DFT results

crystal	case	method	remark	grafting density σ with the lower energy per molecule (tested at 2.29 and 4.58) [molecules/nm²]
monoclinic HfO2(-111), hydroxylated with 2.3 singly coordinated (terminal) OH and 2.3 bridging OH per nm²	ordered monolayer of the silanetriol C4H12O3Si (O-H* + R-Si(OH)3 → O-Si(OH)2R* + H2O, R = butyl)	BEEF-vdW on rev-vdW-DF2 geometries	this kind of calculation missed its lab check; the silanes aren't cross-linked; at one density or more, protons moved, so the layer isn't quite the equation's product; at one density or more, includes a rearrangement of the surface	2.29